DFT results

Calculations on ScRhPdSn (No. 216) with r2SCAN yield an interband imaginary permittivity ε″ at 0.5 eV of 26, an interband imaginary permittivity ε″ at 0.75 eV of 16, an interband imaginary permittivity ε″ at 1 eV of 17, an interband imaginary permittivity ε″ at 1.25 eV of 12, an interband imaginary permittivity ε″ at 1.5 eV of 13 and an interband imaginary permittivity ε″ at 2 eV of 9.1.

With r²SCAN+rVV10, we obtain for Rb3La2SmTe6 (No. 12) a valence-band separation Ev1 − Ev2 of 0.00 eV.

Calculations on C34H32CoN6O6 (P-1) with r²SCAN+rVV10 yield an average atomic basin volume of nitrogen from Bader analysis of 14.0 Å^3, an average atomic basin volume of hydrogen from Bader analysis of 5.4 Å^3, an average atomic basin volume of cobalt from Bader analysis of 9.0 Å^3, an average atomic basin volume of carbon from Bader analysis of 10.7 Å^3 and an average atomic basin volume of oxygen from Bader analysis of 15.5 Å^3.

Calculations on La8ZnBi5 (No. 82) with r²SCAN+rVV10 yield a N(EF) of 0.98 per eV per atom.

Calculations on FeAsO (No. 14) with r2SCAN yield a ⟨q_Bader⟩(Fe) of 1.04 e, a ⟨q_Bader⟩(As) of 0.18 e and a ⟨q_Bader⟩(O) of -1.21 e.

With r2SCAN, we obtain for Rh2Ta9S6 (P-62m) an ωp of 1.94 eV, a Fermi-surface rms average of vF of 2.61 ×10⁵ m/s, a ρ·λ of 39.1 ×10⁻¹⁶ Ω m², a smallest intraband plasma frequency of 1.09 eV, a ħω_p (max) of 2.98 eV and a ρλ product along the best axis of 18.6 ×10⁻¹⁶ Ω m².

With r²SCAN+U, we obtain for BaNi(CO3)2 (No. 166) a net spin moment of 0.00 μ_B/atom.

Calculations on ScRh6GeP3 (P-6) with r2SCAN yield an ωp of 2.15 eV, a Fermi-surface rms average of vF of 2.38 ×10⁵ m/s, a ρ·λ of 28.4 ×10⁻¹⁶ Ω m², a smallest intraband plasma frequency of 1.62 eV, a ħω_p (max) of 2.94 eV and a ρλ product along the best axis of 16.1 ×10⁻¹⁶ Ω m².

With r2SCAN, we obtain for Sc5Co4Si10 (P4/mbm) a reflectance at 450 nm of 47 %, a reflectance at 550 nm of 47 %, a reflectance at 633 nm of 51 % and a reflectance at 650 nm of 52 %.

With r²SCAN+rVV10, we obtain for La4AsN2Te2 (No. 12) a modulus of the As atomic spin moment with SO coupling of 0.35 μB.

With r2SCAN, we obtain for K4NaNp3O12 (No. 229) a bulk modulus K of 82 GPa.

With r²SCAN+rVV10, we obtain for CaC (calcium monocarbide) (No. 12) a bare Drude plasma energy of 3.24 eV, a minimum Drude plasma frequency over polarization directions of 1.57 eV, a lowest plasmon energy of 2.56 eV, a spectral width of the transmission window above the plasmon of 0.79 eV, a −Re(ε)/Im(ε) at a wavelength of 633 nm of 0.46 and an absorptance averaged over the solar spectrum in the opaque limit of 49 %.